Computed values

With r2SCAN+rVV10, we obtain for Ca2Ta2O7(110) [Fd-3m] on TiO2(101) [I41/amd] a work of separation of 1.08 J/m², a shortest distance across of 1.95 Å and an interface dipole of -0.955 eV.

Calculations on Au(100) [Fm-3m] on Ba2NF(10-14) [R-3m] with r2SCAN+rVV10 (remark: this method failed a lab check: work of separation) yield a work of separation of 1.31 J/m².

With r2SCAN+rVV10, we obtain for Ti(0001) [P63/mmc] on Ca3BiN(100) [Pm-3m], lattice match 2 (remark: this method failed a lab check: work of separation) a work of separation of 2.17 J/m².

With r2SCAN+rVV10, we obtain for Fm-3m ZrO2(111) on Fm-3m Be2C(111) a work of separation of 0.664 J/m², a shortest distance across of 1.73 Å and an interface dipole of -0.00147 eV.

Calculations on Pm-3m NdCd(100) on P-6m2 WC(10-10) with r2SCAN+rVV10 yield a work of separation of 3.55 J/m², a shortest distance across of 2.33 Å and a contact potential of -2.60 eV.

With r2SCAN+rVV10, we obtain for Im-3m Li(110) on P42/mnm TaO2(100) a work of separation of 1.47 J/m², a shortest distance across of 1.84 Å and a contact potential of -1.20 eV.

Calculations on LaPd3(110) [Pm-3m] on LiOH(001) [P4/nmm] with r2SCAN+rVV10 (remark: this method failed a lab check: work of separation) yield a work of separation of 0.671 J/m².

With r2SCAN+rVV10, we obtain for Mg2NF(001) [I41/amd] on GaSb(100) [F-43m], lattice match 2 a work of separation of 1.15 J/m², a shortest distance across of 1.97 Å and an interface dipole of -1.22 eV.

Calculations on P63/mmc WS2(0001) on R-3m GaGeTe(0001) with r2SCAN+rVV10 yield a work of separation of 0.263 J/m², a shortest distance across of 3.59 Å and an interface dipole of 0.0577 eV.

With r2SCAN+rVV10, we obtain for MgCu2(111) [Fd-3m] on TiGe2(001) [Fddd] a work of separation of 3.31 J/m², a shortest distance across of 2.41 Å and a contact potential of 0.588 eV.

With r2SCAN+rVV10, we obtain for SrBiO3(011) [P21/c] on InVO4(011) [Cmcm] a work of separation of 1.06 J/m², a shortest distance across of 2.11 Å and an interface dipole of -2.69 eV.

With r2SCAN+rVV10, we obtain for NdOCl(001) [P4/nmm] on CaIn2P2(0001) [P63/mmc] a work of separation of 0.603 J/m², a shortest distance across of 2.64 Å and an interface dipole of -0.269 eV.

With r2SCAN+rVV10, we obtain for LaPd3(100) [Pm-3m] on WC(10-10) [P-6m2], lattice match 3 a work of separation of 4.14 J/m², a shortest distance across of 2.23 Å and a contact potential of -0.526 eV.

With r2SCAN+rVV10, we obtain for FeSe2(010) [Pnnm] on Y2MoO6(110) [C2/c] a work of separation of 0.482 J/m², a shortest distance across of 1.95 Å and an interface dipole of 0.0386 eV.

With r2SCAN+rVV10, we obtain for Fm-3m Al(100) on I-43m Li3NbO4(100) (remark: this method failed a lab check: work of separation) a work of separation of 0.624 J/m².

Calculations on Ta3AlC2(0001) [P63/mmc] on Rb2HgO2(001) [I4/mmm] with r2SCAN+rVV10 (remark: this method failed a lab check: work of separation) yield a work of separation of 0.338 J/m².